r²SCAN+U+rVV10 run on CoAsO₄ in #12 finished: NN As–O separation = 1.80 Å, NN Co–O separation = 1.90 Å
r2SCAN run on K3Sr2PdO6 in C2/m finished: NN Pd–O separation = 2.05 Å, NN Sr–O separation = 2.48 Å, NN K–O separation = 2.63 Å
r2SCAN run on Sr2Pd3PtZn4 in P-4m2 finished: NN Pd–Zn separation = 2.54 Å, NN Pt–Zn separation = 2.55 Å, NN Sr–Zn separation = 3.30 Å
r2SCAN run on La₃Zn₈Ga₃ in #12 finished: NN Zn–Ga separation = 2.51 Å, minimum Zn–Zn interatomic distance = 2.53 Å, NN La–Zn separation = 3.13 Å
r2SCAN run on potassium fluorotrioxochromate(VI) in #1 finished: NN Cr–O separation = 1.60 Å, NN Cr–F separation = 1.77 Å, NN K–F separation = 2.75 Å, NN K–O separation = 2.77 Å
r2SCAN run on Ca₃NpPu₂N₆ in #12 finished: NN Np–N separation = 2.25 Å, NN Pu–N separation = 2.37 Å, NN Ca–N separation = 2.55 Å
r2SCAN run on Sc6HfIn5 in Immm finished: NN Sc–In separation = 3.06 Å, NN Hf–In separation = 3.16 Å
r²SCAN+rVV10 run on La₂ScSb₂ in #127 finished: NN Sc–Sb separation = 3.09 Å, NN La–Sb separation = 3.15 Å
r2SCAN run on MnRhGe in #62 finished: NN Rh–Ge separation = 2.42 Å, NN Mn–Ge separation = 2.70 Å
r2SCAN run on Sc3CrAl3Ge2 in P-62m finished: NN Al–Ge separation = 2.60 Å, NN Cr–Al separation = 2.60 Å, NN Sc–Cr separation = 2.79 Å
r2SCAN run on Y₅In₂As in #140 finished: NN Y–In separation = 3.04 Å, NN Y–As separation = 3.12 Å
r2SCAN run on YRh₄ZnIn₂ in #123 finished: NN Rh–In separation = 2.71 Å, NN Rh–Zn separation = 2.71 Å, NN Y–Rh separation = 2.84 Å
r2SCAN run on YPd8Al4 in I4/mmm finished: NN Pd–Al separation = 2.57 Å, NN Y–Pd separation = 2.94 Å
r²SCAN+U run on Cs2VF4 in I4/mmm finished: NN V–F separation = 2.08 Å, NN Cs–F separation = 3.02 Å
r²SCAN+rVV10 run on Ba₄AuI₂Cl in #10 finished: NN Ba–Au separation = 3.15 Å, NN Ba–Cl separation = 3.22 Å, NN Ba–I separation = 3.55 Å
r2SCAN run on Pt₅Cu₂Ga in #55 finished: NN Pt–Ga separation = 2.58 Å, NN Pt–Cu separation = 2.66 Å
r2SCAN run on La₃Sc₇Ir₄ in #12 finished: NN Sc–Ir separation = 2.70 Å, NN La–Ir separation = 3.09 Å
r²SCAN+rVV10 run on Y₄GeAsTe₂ in #10 finished: NN Y–Ge separation = 2.86 Å, NN Y–As separation = 2.89 Å, NN Y–Te separation = 3.11 Å
r2SCAN run on SrCu₂Ga₂ in #139 finished: NN Cu–Ga separation = 2.50 Å, NN Sr–Cu separation = 3.26 Å
r²SCAN+rVV10 run on PdPuCl6 in C2/m finished: NN Pd–Cl separation = 2.33 Å, NN Pu–Cl separation = 2.51 Å
r2SCAN run on Ba₆Sr₂Pd in #225 finished: NN Ba–Pd separation = 3.15 Å, NN Ba–Sr separation = 4.54 Å
r2SCAN run on Sr6ZnTc2O12 in C2/m finished: NN Tc–O separation = 1.88 Å, NN Zn–O separation = 2.04 Å, NN Sr–O separation = 2.38 Å
r²SCAN+rVV10 run on Rb₃CaMg₂Br₉ in #164 finished: NN Mg–Br separation = 2.63 Å, NN Ca–Br separation = 2.81 Å, NN Rb–Br separation = 3.79 Å
r²SCAN+rVV10 run on BaLaBi₂Se₆ in #14 finished: minimum Se–Se interatomic distance = 2.44 Å, NN Bi–Se separation = 2.72 Å, NN La–Se separation = 3.04 Å, NN Ba–Se separation = 3.24 Å
r2SCAN run on Rb₃SeF₇ in #127 finished: NN Se–F separation = 1.94 Å, NN Rb–F separation = 2.77 Å
r2SCAN run on LaPd₄Ga₂ in #136 finished: NN Pd–Ga separation = 2.56 Å, NN La–Ga separation = 3.10 Å
r2SCAN run on Nb₄P₃ in #63 finished: NN Nb–P separation = 2.46 Å
r2SCAN run on Na3Ba7Pd2 in Cmmm finished: NN Ba–Pd separation = 3.09 Å, minimum Na–Na interatomic distance = 4.27 Å, NN Na–Ba separation = 4.30 Å
r²SCAN+rVV10 run on Na₂HgSI₂ in #63 finished: NN Hg–S separation = 2.36 Å, NN Na–S separation = 2.90 Å, NN Na–I separation = 3.14 Å
r2SCAN run on sodium trihydrogen selenite in #14 finished: NN H–O separation = 1.01 Å, NN Se–O separation = 1.66 Å, NN Na–O separation = 2.33 Å
r2SCAN run on LaInTeO6 in P312 finished: NN Te–O separation = 1.93 Å, NN In–O separation = 2.16 Å, NN La–O separation = 2.46 Å
r2SCAN run on RbGa₂P₅O₁₆ in #7 finished: NN P–O separation = 1.48 Å, NN Ga–O separation = 1.89 Å, NN Rb–O separation = 3.04 Å